{"formula": "interstitial oxygen in a stack of amorphous HfO2 sandwiched between TiN(111) electrodes with 5.2 more O atoms per nm²", "case": "2.5 Å into the electrode, measured from interface 1, 8.6×10¹³/cm²", "xc": "r²SCAN", "remark": "one site in one model; only metastable here; includes a wider rearrangement of the stack; not checked against measurements", "E_f(EF,electrode) relative to molecular O2 [eV]": 1.09}
{"formula": "the gas-phase reaction CoCp2 + Si(OH)(NH2)3 → Co(OSi(NH2)3)Cp + CpH", "case": "second reactant: a molecular model of a silanol on nitride; surface modeled: silicon nitride", "xc": "ωB97X-D3(BJ)", "remark": "another of the model's groups binds in the highest saddle, which may lie too low", "doublet TS entropy relative to isolated reactants (T = 298 K, p = 1 bar) [J/(mol K)]": -185.4, "zero-point energy correction to the activation enthalpy from separated reactants (doublet pathway) [kJ mol⁻¹]": -5.6}
{"formula": "MoH2Cp2 adsorbed on Si-terminated tetragonal MoSi2(112)", "xc": "rev-vdW-DF2", "remark": "this method missed its lab check; some starts fell apart, so it may be short-lived", "chemisorption or physisorption energy (negative if bound) [eV]": -1.34, "formation energy with Mo(s), CH4(g) and H2(g) as reference states [eV]": 10.45}
{"formula": "bare amorphous InGaZnO4", "case": "Si atom (bonded to 3 Cl and Si, and to O of the surface) of intact adsorbed Si2Cl6, coverage 0.86 per nm²", "xc": "r2SCAN ΔSCF on r2SCAN+rVV10 geometries", "remark": "its lab check passed, but had no case like this; one small patch, and a learned potential made the glass; at best metastable, as a reacted form is lower", "Si 2p3/2 binding energy (referenced to the vacuum level of the adsorbate-free surface, calibrated to one measured line) [eV]": 108.65}
{"formula": "surface-bound Al(CH3)F on aluminum-terminated RuAl(100)", "xc": "rev-vdW-DF2", "closest Al(ads)–Ru(surf) contact [Å]": 2.44, "shortest Al(adsorbate)–Al(surface) bond length [Å]": 2.68, "closest F(ads)–Al(surf) contact [Å]": 1.90, "Al–C bond distance in the adsorbate [Å]": 1.96, "C–H bond distance in the adsorbate [Å]": 1.10, "Al–F bond distance in the adsorbate [Å]": 1.84}
{"formula": "amorphous indium gallium zinc oxide with an atomic ratio of In:Ga:Zn = 2:1:1", "case": "99 O atoms, pristine, quenched model 7", "xc": "r2SCAN with semicore states", "remark": "such values missed their lab check; a learned potential made the glass", "site-averaged absolute value of C_Q for ¹⁷O (all O sites) [MHz]": 3.77, "average absolute ¹⁷O NQCC (C_Q) across the 54 sites bonded to 3 metal cations [MHz]": 4.74, "average absolute ¹⁷O NQCC (C_Q) across the 45 sites bonded to 4 metal cations [MHz]": 2.61}
{"formula": "OH-covered Al/Rh-terminated RhAl(110)", "case": "simulation cell of 1.01 nm² in the surface plane", "xc": "r2SCAN+rVV10//rev-vdW-DF2", "remark": "not checked against measurements", "average formation energy per adsorbate with respect to H2O and H2 gases, 1.0 adsorbates/nm² [eV]": -0.76, "average formation energy per adsorbate with respect to H2O and H2 gases, 4.0 adsorbates/nm² [eV]": -0.86}
{"formula": "reaction SiF(NHSiH3)3 + H2SO4 → SiH3(NH2) + SiF(NHSiH3)2(OS(O)2(OH)) in water", "case": "undissociated species, c = 1 mol/L, pure H2O as implicit solvent only", "xc": "DLPNO-CCSD(T)/CBS//B3LYP-D4 plus ωB97M-V/SMD solvation", "remark": "checked against only a few measurements", "free-energy change ΔG from reactants to products at 25 °C [kJ mol⁻¹]": -34.1}
{"formula": "Mo at the (11-22)[1-100] symmetric tilt grain boundary in hcp Ru", "case": "1.06 solute atoms per nm²", "xc": "PBEsol", "remark": "the same calculation in r2SCAN missed its lab check", "min. E_seg, E(most stable segregation site) − E(most stable site in bulk Ru) [eV]": -0.17}
{"formula": "a-Al2O3 with a surface OH coverage of 7.2 per nm²", "case": "reaction [C4H12NSi]* + Mo(MeCp)(CO)2(NO) → [C4H12NSi]Mo(MeCp)(CO)(NO)* + CO (Mo(MeCp)(CO)2(NO) = dicarbonyl(methylcyclopentadienyl)(nitrosyl)molybdenum) at a full inhibitor layer of bis(dimethylamino)dimethylsilane (bound by SiMe2(NMe2)2 + H* → SiC4H12N* + C2H7N; 1.8 per nm²), less one molecule per cell,, lateral cell area: 1.11 nm²", "xc": "r2SCAN+rVV10", "remark": "not checked against measurements; one patch of a glass that a learned potential made; the slab has a lower form", "reaction energy to the adsorbed products, relative to the separated reactants [eV]": 0.55, "ΔE_rxn (separated reactants → separated products) [eV]": 0.77}
{"formula": "gaseous WF5(NEtMe)", "case": "name: (ethylmethylamido)pentafluorotungsten", "xc": "binary-encounter-Bethe (BEB) theory on Hartree-Fock orbitals with an ωB97M-V threshold", "remark": "not checked against measurements; Hartree-Fock's electronic state may differ from DFT's", "total ionization cross section at an incident electron energy of 12 eV [Å²]": 0.202, "total ionization cross section at an incident electron energy of 15 eV [Å²]": 0.568, "total ionization cross section at an incident electron energy of 20 eV [Å²]": 2.54, "total ionization cross section at an incident electron energy of 30 eV [Å²]": 7.88, "total ionization cross section at an incident electron energy of 50 eV [Å²]": 13.6, "total ionization cross section at an incident electron energy of 70 eV [Å²]": 15.8}
{"formula": "gaseous GeMe3(nPr)", "xc": "PBE0-D3(BJ)", "shortest Ge-C distance, centre to ligand [Å]": 1.954, "longest Ge-C bond length, centre to ligand [Å]": 1.959, "IAO atomic charge at the Ge centre [e]": 1.02, "q_Bader(Ge), central atom [e]": 1.60}